Simulation summary

* titanium nitride (Ti3N2) (R-3c): HSE06 formation energy per atom -1.6 eV/atom
* ordered Cd0.5Hg0.5Te (Pmm2): r²SCAN (remark: without LO-TO splitting) highest Γ-point phonon frequency 154 cm^-1
* ordered Ti0.5Hf0.5O2 (I41/a), constrained to the TiGeO4 lattice: PBEsol (remark: without LO-TO splitting) highest Γ-point phonon frequency 850 cm^-1
* CaPdAg4 (F-43m): LDA density of states within about 0.2 eV of the Fermi energy 0.242 states/eV per atom
* Li2CdSiSe3Te (Cm): PBEsol average volume per atom 25 A^3/atom
* Hf2ZrCo3Zn3In3 (Imm2): r²SCAN crystal density 10.11 g cm⁻³, mean distance to the closest neighbouring atom 2.734 Å, a-axis lattice constant 4.485 Å, lattice parameter b 13.46 Å, c-axis lattice parameter 6.344 Å, average nearest-neighbor distance around Zr (CN = 8) 2.771 Å
* CaZn2Al2 intermetallic (P4/mmm): PBEsol formation energy per atom -0.3 eV/atom
* NbCuZn (P-6m2), on the lattice of NbIrZn: r²SCAN mean distance to the closest neighbouring atom 2.602 Å, average distance from the Cu site to its 11 nearest neighbors 2.756 Å
* NbRuCu2 intermetallic (P4/mmm): HSE06 (remark: without LO-TO splitting) highest Γ-point phonon frequency 234 cm^-1
* NaLiAg2HfS4 (P-42m), +1% biaxial strain in the (001) plane: GW (G₀W₀@r2SCAN) calculated electronic band gap 3.0 eV
* francium silver gold sulfide (Fr2AgAuS2) (C2/m): PET-MAD-S 1.6 (machine-learned potential) ΔE_mix vs. Cmcm FrAgS and Cmcm FrAuS -0.793 meV/atom
* Cs2NaInBr6 (Fm-3m): r2SCAN+D3(BJ)-ATM calculated lowest direct bandgap 2.476 eV
* RhPt3Zn4 intermetallic (P4/mmm): GAM average volume per atom 15 A^3/atom
* CsSrScI6 (P312): PET-OMAD-S (machine-learned potential) Voigt–Reuss–Hill shear modulus 2.23 GPa, E_VRH 6.18 GPa, C11 13.75 GPa, C12 9.37 GPa, C13 5.09 GPa, C33 15.09 GPa
* HgZn2SSe2 (P3m1): r²SCAN m_h* (harmonic average over directions) 0.209 m_e
* Al7P5As2 (R3m): DD-r2SCANH calculated electronic band gap 2.2 eV
* La2Pd2PBiO2 (P4mm), under 5 GPa: PET-OMAD-S (machine-learned potential) minimum optical phonon frequency ω_min at the Γ point (imaginary modes negative) -56.71 cm^-1
* iron gallium silicide (Fe3GaSi2) (P6/mmm): PBEsol density of states within about 0.4 eV of the Fermi energy 0.522 states/eV per atom, Voigt–Reuss–Hill shear modulus 104.4 GPa, E_VRH 262.1 GPa, C11 340.4 GPa, C12 129.1 GPa, C13 86.13 GPa
* magnesium oxide (MgO) (P63/m): PBEsol formation energy per atom -2.6 eV/atom [observed: MgO (periclase): formation enthalpy -143.81 kcal/mol (single crystal, 298.15 K, macrocrystal)]
* ordered AlAs0.5Sb0.5 (P-4m2): PBEsol C13 46.40 GPa, C33 91.83 GPa, C44 42.18 GPa, Voigt-Reuss-Hill Poisson ratio ν_VRH 0.272, empirical-model Hv 5.008 GPa, polycrystalline P-wave velocity 5.144 km/s
* MoFe2Al intermetallic (Fm-3m): r2SCAN+SOC (remark: not the ground state; doubtful) density of states within about 0.2 eV of the Fermi energy 1.030 states/eV per atom, largest local spin magnetic moment μ_spin 2.132 Bohr magnetons, largest magnitude of the atomic orbital moment μ_L 0.066 Bohr magnetons
* Na3TeF (Pm-3m), under biaxial strain of -2.4% in the (001) plane: r²SCAN minimum optical phonon frequency ω_min at the Γ point (imaginary modes negative) 116.2 cm^-1
* cesium yttrium thallium sulfide (CsY2TlS4) (P-6m2): MACE-MPA-0 (machine-learned potential) bulk elastic modulus 41 GPa
* orthorhombic tridymite (SiO2) (C2221), uniaxial [001] strain of -3%, laterally clamped: PBEsol calculated electronic band gap 5.6 eV [observed: unstrained SiO2 (quartz, P3121): band gap 9.0 eV (approximate)]